## tetragonal CaLaCo4As4 in P4/mmm, #123
r2SCAN meta-GGA results
net moment: 0.36 μB per atom

## MnNi2Al4 in R-3m, Zn substituting for Ni, 1 in 8
HSE06 hybrid DFT results
remark: doubtful: it includes the strain energy of another functional's geometry
substitution energy: 2.46 eV

## tetragonal SnGe2 in I41/amd, #141
MACE-MPA-0 (machine-learned potential) results
volume: 27.0 Å³ per atom

## AlInBi4Se8 in P2/m
GGA-PBEsol results
energy of formation: -0.37 eV per atom

## orthorhombic Pt2CuAl in Pmmm, #47, neutral Pt vacancy defect (Vac_Pt), 32-atom simulation cell
r2SCAN meta-GGA results
mean outward shift of the defect site's first shell of neighbours: -0.051 Å
largest shift of a host atom: 0.115 Å

## tetragonal TiTa5Pt2 in P-4m2, #115, neutral Ti vacancy defect (Vac_Ti), 32-atom host supercell, chemical potentials taken from the elemental phases
r2SCAN meta-GGA results
defect formation energy: 3.18 eV

## Hg2CuTi-type Mn2CoGa, substitutional Fe on the Mn site (Fe_Mn) (next to 4 Co and 4 Mn), 1-in-16 replacement
PBEsol+DMFT results
largest lasting moment of a d shell in the paramagnet: 2.596 μB
largest instantaneous moment of a d shell: 2.991 μB

## tetragonal CaRh2GaSi (100) surface in P4/nmm, #129, film thickness 4.1 Å
HISS results
density of states within about 0.2 eV of the Fermi level: 0.477 states/eV per atom

## trigonal MgAs2O6 (11-20) surface in P-31m, #162, film thickness 7.2 Å
SevenNet-l3i5 (machine-learned potential) results
surface energy: 1.08 J/m²

## Mg3Ag12Al in P4/mmm, neutral Ag vacancy (site 4 of 5), 32-atom cell, from the pure elements
HSE06 hybrid DFT results
remark: doubtful: it includes the strain energy of another functional's geometry
defect formation energy: 0.73 eV

## tetragonal Ba2AuIn4Ge3 in P-4m2, #115, neutral Ba vacancy defect (Vac_Ba), 30-atom host supercell, chemical potentials taken from the elemental phases
GGA-PBEsol results
remark: doubtful: it relaxed to a cell whose proportions differ from the given one's by over 8%
defect formation energy: 2.92 eV

## tetragonal ScVFe2 (110) surface in P4/mmm, #123, film thickness 4.1 Å
GGA-PBEsol results
remark: doubtful
density of states within about 0.2 eV of the Fermi level: 0.988 states/eV per atom
spin polarisation near the Fermi level: -20.68 %
largest spin moment on one atom: 1.589 μB

## monoclinic LuO2 (010) surface in C2/m, #12, film thickness 5.3 Å
HSE06 hybrid DFT results
ionization potential: 4.76 eV

## cubic LiZrRhSn in F-43m, #216, neutral Li antisite on the Zr site (Li_Zr), 32-atom host supercell, chemical potentials taken from the elemental phases
GGA-PBEsol results
defect formation energy: 2.08 eV

## trigonal Ce2GeBr2 in P-3m1, #164
r2SCAN+D3(BJ) results
remark: doubtful: the cell isn't fully relaxed
net moment: 0.40 μB per atom

## Ag4Al3 in R3m
r2SCAN meta-GGA results
remark: doubtful
density of states within about 0.2 eV of the Fermi level: 0.301 states/eV per atom

## orthorhombic ordered Hf0.25Zr0.75Bi in Pmmn, #59, neutral Zr vacancy defect (Vac_Zr) (next to 6 Bi, 1 Hf and 3 Zr), 32-atom host supercell, chemical potentials taken from the elemental phases
r2SCAN meta-GGA results
defect formation energy: 2.21 eV

## NbV6Mo2, (001) film, roughly 9 angstroms thick, using the ordered phase's crystallographic axes, outermost vanadium atoms replaced by tantalum
vdW-DF-cx results
work function: 3.25 eV

## monoclinic Cu2CdSiS2Se2 in C2, #5, substitutional Tl on the Cd site (Tl_Cd), 1-in-4 replacement
PET-OMat-S+D3(BJ) (machine-learned potential) results
substitution energy: 1.16 eV

## trigonal Cu3Al (11-20) surface in P3m1, #156, film thickness 4.0 Å
r2SCAN+D4 results
surface energy: 1.85 J/m²

## monoclinic La4Pd2Ag5 (100) surface in P2/m, #10, film thickness 14.8 Å
r2SCAN+SOC results
density of states within about 0.2 eV of the Fermi level: 0.774 states/eV per atom

## monoclinic CsSnBiI4Br2 in Cc, #9
DFT-LDA results
remark: doubtful: it includes the strain energy of another functional's geometry
energy of mixing from CsSnBiBr6 and CsSnBiI6 in the P-31c structure: -11.29 meV/atom

## tetragonal SnSi13 in I-4m2, #119, neutral interstitial Si (Si_i), 28-atom simulation cell
optB88-vdW results
theoretical gap between filled and empty levels: 0.000 eV

## B2 PdAl, substitutional Ge on the Al site (Ge_Al), 1-in-16 replacement
mBEEF results
density of states within about 0.4 eV of the Fermi level: 0.320 states/eV per atom

## Co2ZnAl3 in P4/mmm
DFT-LDA results
net moment: 0.08 μB per atom

## SrAg6Zn6 in C2/m
optB86b-vdW results
density of states within about 0.4 eV of the Fermi level: 0.330 states/eV per atom

## tetragonal TaPd (101) surface in P4/mmm, #123, film thickness 11.5 Å
SevenNet-0 (machine-learned potential) results
surface energy: 1.70 J/m²

## chalcopyrite copper gallium telluride, substitutional Bi on the Cu site (Bi_Cu), 1-in-8 replacement
r2SCAN meta-GGA results
lattice constant a: 6.129 Å
lattice constant c: 12.27 Å
mean distance from the doped site to its 4 nearest neighbours: 3.041 Å
change in volume per atom: 5.408 %

## triclinic Fe4PdNi7 (001) surface in P-1, #2, film thickness 6.1 Å
r2SCAN meta-GGA results
density of states within about 0.2 eV of the Fermi level: 0.801 states/eV per atom
spin polarisation near the Fermi level: -62.53 %
largest spin moment on one atom: 3.289 μB

## monoclinic ordered Cd0.5Zn0.5Te in Cm, #8, substitutional In on the Zn site (In_Zn) (site 3 of 4), 1-in-12 replacement
GGA-PBEsol results
remark: doubtful: the cell, or its vacuum, may be too small for this result
theoretical widest gap near the Fermi level: 0.406 eV

## FeCo3 in P-3m1
N12 results
density of states within about 0.4 eV of the Fermi level: 1.310 states/eV per atom
spin polarisation near the Fermi level: -17.04 %
largest spin moment on one atom: 1.516 μB

## monoclinic Mg3YCu8 in Cm, #8, neutral Mg antisite on the Cu site (Mg_Cu) (site 4 of 4), 36-atom simulation cell
OFR2 results
density of states within about 0.4 eV of the Fermi level: 0.457 states/eV per atom